First-principles data

Compound; Case; Functional; Remark; Core-level N 1s binding-energy shift relative to N bonded to 2 C and Hf in gaseous HfCp(NMe2)3, a mean over 3 such atoms [eV]; Ground-state (initial-state) contribution to the N 1s binding-energy shift relative to N bonded to 2 C and Hf in gaseous HfCp(NMe2)3, averaged over 3 such atoms [eV]; Final-state (screening) part of the N 1s shift relative to N bonded to 2 C and Hf in gaseous HfCp(NMe2)3, a mean over 3 such atoms [eV]
(101)-oriented α-cristobalite SiO₂ with a single-silanol surface concentration of 4.9 × 10¹⁴ cm⁻²; "N atom (in C8H14HfNO; bonded to 2 C and Hf) of the adsorbed product of the step O-Hf(C5H5)(NMe2)2* + MeOH → O-Hf(C5H5)(NMe2)(OMe)* + HNMe2 (earlier: HfCp(NMe2)3 binds at O-H and loses NMe2 as HNMe2), adsorption density 0.61 nm⁻²"; r2SCAN ΔSCF on r2SCAN+rVV10 geometries; "not checked against measurements; the product may have lower forms"; 0.32; 0.80; -0.48